With transition-state theory on rev-vdW-DF2//r2SCAN+rVV10, we obtain for the reaction O-H* + Hf(NEtMe)4 → O-Hf(NEtMe)3* + HNEtMe (Hf(NEtMe)4 = tetrakis(ethylmethylamido)hafnium) at a full inhibitor layer of (dimethylamino)trimethylsilane (bound by SiMe3(NMe2) + H* → SiC3H9* + C2H7N; 2.5 per nm²) on amorphous HfO<sub>2</sub> with 6.7 OH/nm² (1.19 nm² cell, gas at 10 Pa) (remark: not checked against measurements; a surface atom is drawn up, over an unknown barrier; from a constrained structure, not a true saddle; one patch of a glass that a learned potential made; the top may be a constrained point on the way into the layer; with estimated vibrations) an activation energy of the reaction from the adsorbed state, from the local Arrhenius slope at 250 °C of 1.52 eV, a log10 of the forward rate constant from the adsorbed state (s⁻¹) at 250 °C of -5.2, a log10 of the rate constant of the reverse reaction in s⁻¹ at 250 °C of 3.8 and a log10 of the fraction of impinging molecules that react at 250 °C of -19.0.

Calculations on the reaction benzaldehyde → C7H6O* (in which the surface's O-Si bond parts) on amorphous SiO2 with 4.1 OH per nm² (1.45 nm² cell, gas at 10 Pa) with transition-state theory on optB88-vdW//r2SCAN+rVV10 (remark: r2SCAN+rVV10 missed its lab check on sticking probabilities; one patch of a glass that a learned potential made; the slab has a lower form) yield an activation energy of the reaction from the adsorbed state, from the local Arrhenius slope at 250 °C of 2.12 eV, a log10 of the forward rate constant from the adsorbed state (s⁻¹) at 250 °C of -8.0, a log10 of the rate constant of the reverse reaction in s⁻¹ at 250 °C of -5.5 and a log10 of the fraction of impinging molecules that react at 250 °C of -12.8.

With transition-state theory on r2SCAN+rVV10, we obtain for the reaction RuCpEt(CO)2 → C9H9O2Ru* + H* (by C-H scission; RuCpEt(CO)2 = dicarbonyl(cyclopentadienyl)(ethyl)ruthenium) at a full inhibitor layer of bis(dimethylamino)dimethylsilane (bound by SiMe2(NMe2)2 → SiC6H17N2* + ½ H2; 1.9 per nm²) on bare Ru(0001) surface (1.57 nm² cell, gas at 10 Pa) (remark: not checked against measurements; an unconfirmed saddle; the inhibitors move aside, over an unknown barrier; with estimated vibrations) an activation energy of the reaction from the adsorbed state, from the local Arrhenius slope at 250 °C of 0.74 eV, a log10 of the prefactor of the reaction from the adsorbed state in s⁻¹ at 250 °C of 11.0, a log10 of the forward rate constant from the adsorbed state (s⁻¹) at 250 °C of 3.9, a log10 of the rate constant of the reverse reaction in s⁻¹ at 250 °C of 5.0 and a log10 of the fraction of impinging molecules that react at 250 °C of -8.8.

With transition-state theory on r2SCAN+rVV10, we obtain for the reaction O-[C3H9Si]* + MoCl5 → O-MoCl4* + [C3H9Si]Cl at a full inhibitor layer of (dimethylamino)trimethylsilane (bound by SiMe3(NMe2) + H* → SiC3H9* + C2H7N; 3.4 per nm²) on amorphous TiO2 with 4.1 OH per nm² (1.46 nm² cell, gas at 10 Pa) (remark: not checked against measurements; a surface atom is drawn up, over an unknown barrier; an unconfirmed saddle; one patch of a glass that a learned potential made; other bonds change too; with estimated vibrations) an activation energy of the reaction from the adsorbed state, from the local Arrhenius slope at 400 °C of 0.80 eV, a log10 of the prefactor of the reaction from the adsorbed state in s⁻¹ at 400 °C of 11.5, a log10 of the forward rate constant from the adsorbed state (s⁻¹) at 400 °C of 5.5, a log10 of the rate constant of the reverse reaction in s⁻¹ at 400 °C of 7.4 and a log10 of the fraction of impinging molecules that react at 400 °C of -8.2.

Calculations on the reaction C11H19O2* + H2O → Hthd + OH* at a full inhibitor layer of 2,2,6,6-tetramethyl-3,5-heptanedione (enol) (bound by Hthd → C11H19O2* + ½ H2; 1.3 per nm²) on bare Cu(111) surface (1.48 nm² cell, gas at 10 Pa) with transition-state theory on rev-vdW-DF2//r2SCAN+rVV10 (remark: r2SCAN+rVV10 missed its lab check on layers' densities and losses; includes a rearrangement of the surface) yield an activation energy of the reaction from the adsorbed state, from the local Arrhenius slope at 250 °C of 0.25 eV and a log10 of the forward rate constant from the adsorbed state (s⁻¹) at 250 °C of 9.9.

Calculations on the reaction O-H* + RuO4 → O-RuO3(OH)* on wurtzite ZnO(0001) surface hydroxylated with 5.6 OH/nm² at bridging sites (1.08 nm² cell, gas at 10 Pa) with transition-state theory on optB88-vdW//r2SCAN+rVV10 (remark: r2SCAN+rVV10 missed its lab check on sticking probabilities; a higher saddle may lie on the way; includes a rearrangement of the surface; the path was followed in a higher electronic state; the polar slab has an unscreened field) yield an activation energy of the reaction from the adsorbed state, from the local Arrhenius slope at 250 °C of 0.28 eV, a log10 of the forward rate constant from the adsorbed state (s⁻¹) at 250 °C of 10.0 and a log10 of the forward turnover frequency in s⁻¹ at 250 °C, neglecting the reverse reaction of 4.2.

Calculations on the reaction Mo(cht)(CO)3 → C10H7MoO3* + H* (by C-H scission; Mo(cht)(CO)3 = tricarbonyl(cycloheptatriene)molybdenum) at a full inhibitor layer of aniline (bound by aniline → C6H6N* + ½ H2; 2.0 per nm²), less one molecule per cell, on bare W(110) surface (1.48 nm² cell, gas at 10 Pa) with transition-state theory on optB88-vdW//r2SCAN+rVV10 (remark: not checked against measurements; with estimated vibrations) yield an activation energy of the reaction from the adsorbed state, from the local Arrhenius slope at 250 °C of 0.29 eV, a log10 of the forward rate constant from the adsorbed state (s⁻¹) at 250 °C of 10.3, a log10 of the rate constant of the reverse reaction in s⁻¹ at 250 °C of 4.1 and a log10 of the fraction of impinging molecules that react at 250 °C of 0.0.

Calculations on the reaction Hf(NMe2)4 → C8H23HfN4* + H* (by C-H scission; Hf(NMe2)4 = tetrakis(dimethylamido)hafnium) at a full inhibitor layer of 3-hexyne (bound by hexyne → C6H9* + ½ H2; 3.3 per nm²), less one molecule per cell, on bare Mo(110) surface (1.54 nm² cell, gas at 10 Pa) with transition-state theory on r2SCAN+rVV10 (remark: not checked against measurements; with estimated vibrations) yield an activation energy of the reaction from the adsorbed state, from the local Arrhenius slope at 250 °C of 0.43 eV, a log10 of the prefactor of the reaction from the adsorbed state in s⁻¹ at 250 °C of 9.1, a log10 of the forward rate constant from the adsorbed state (s⁻¹) at 250 °C of 5.0, a log10 of the rate constant of the reverse reaction in s⁻¹ at 250 °C of 3.6 and a log10 of the fraction of impinging molecules that react at 250 °C of -6.7.

Calculations on the reaction Ru(C6H6)(chd) → Ru(C6H6)* + chd (Ru(C6H6)(chd) = (benzene)(1,3-cyclohexadiene)ruthenium) on Si(100)-(2×1) with H-Si-Si-H surface dimers (one H per dimer atom) (1.18 nm² cell, gas at 10 Pa) with transition-state theory on r2SCAN+rVV10 (remark: this method missed its lab check on sticking probabilities; a lower path may exist; from a constrained structure, not a true saddle; the products lie above the transition state; with estimated vibrations) yield an activation energy of the reaction from the adsorbed state, from the local Arrhenius slope at 250 °C of 1.56 eV, a log10 of the prefactor of the reaction from the adsorbed state in s⁻¹ at 250 °C of 12.7, a log10 of the forward rate constant from the adsorbed state (s⁻¹) at 250 °C of -2.3 and a log10 of the fraction of impinging molecules that react at 250 °C of -15.1.

With transition-state theory on rev-vdW-DF2//r2SCAN+rVV10, we obtain for the reaction N-H* + AlMe3 → N-AlMe2* + CH4 (AlMe3 = trimethylaluminium) on NH<sub>2</sub>/NH-terminated amorphous Si<sub>3</sub>N<sub>4</sub> (4.3 NH<sub>2</sub>/nm², 4.3 NH/nm²) (1.16 nm² cell, gas at 10 Pa) (remark: this method missed its lab check on sticking probabilities; its edge-sharing tetrahedra may be unusually reactive; one patch of a glass that a learned potential made; the slab has a lower form) an activation energy of the reaction from the adsorbed state, from the local Arrhenius slope at 250 °C of 0.85 eV, a log10 of the forward rate constant from the adsorbed state (s⁻¹) at 250 °C of 4.3, a log10 of the rate constant of the reverse reaction in s⁻¹ at 250 °C of 2.0 and a log10 of the fraction of impinging molecules that react at 250 °C of -1.6.

Calculations on the reaction O-H* + MoO2Cl2 → O-MoO2Cl* + HCl on amorphous MoO<sub>3</sub> surface bearing 4.1 OH groups per square nanometer, a model of the native oxide on Mo metal (1.46 nm² cell, gas at 10 Pa) with transition-state theory on optB88-vdW//r2SCAN+rVV10 (remark: r2SCAN+rVV10 missed its lab check on sticking probabilities; an upper limit; from a constrained structure, not a true saddle; one patch of a glass that a learned potential made; with estimated vibrations) yield an activation energy of the reaction from the adsorbed state, from the local Arrhenius slope at 250 °C of 0.94 eV, a log10 of the forward rate constant from the adsorbed state (s⁻¹) at 250 °C of 4.1 and a log10 of the fraction of impinging molecules that react at 250 °C of -5.5.

Calculations on the reaction Ru(tmm)(CO)3 → Ru(tmm)(CO)2* + CO (Ru(tmm)(CO)3 = tricarbonyl(trimethylenemethane)ruthenium) at a full inhibitor layer of aniline (bound by aniline + OH* → C6H6N* + H2O; 4.2 per nm²), less one molecule per cell, on Cu2O(100) with 5.6 bridging OH per nm² (a model of copper's native oxide) (1.43 nm² cell, gas at 10 Pa) with transition-state theory on optB88-vdW//r2SCAN+rVV10 (remark: not checked against measurements; from a constrained structure, not a true saddle; with estimated vibrations) yield an activation energy of the reaction from the adsorbed state, from the local Arrhenius slope at 250 °C of 1.91 eV, a log10 of the forward rate constant from the adsorbed state (s⁻¹) at 250 °C of -6.0, a log10 of the rate constant of the reverse reaction in s⁻¹ at 250 °C of 12.0 and a log10 of the fraction of impinging molecules that react at 250 °C of -16.6.